Calculations on the (110) surface of SrY$_{2}$Ni$_{4}$Ga$_{2}$ (space group C2/m, no. 12) (7.6 Å film) with PBEsol yield a density of states within about 0.2 eV of the Fermi level of 0.826 states/eV per atom. Calculations on the (010) surface of Ti$_{2}$RuCoSi$_{2}$ (space group Pmn2$_{1}$, no. 31) (12.2 Å film) with PET-OMat-S (machine-learned potential) yield a surface energy of 2.53 J/m2. Calculations on VHf2TaC4 (space group R-3m) with HLE17 yield a density of states within about 0.2 eV of the Fermi level of 0.373 states/eV per atom. With mBEEF, we obtain for neutral H in an interstitial position (H$_\text{i}$) in Ta$_{13}$W$_{3}$ (space group Amm2, no. 38) (32-atom cell, W-rich) (remark: doubtful: it includes the strain energy of another functional's geometry) a formation energy of -0.41 eV.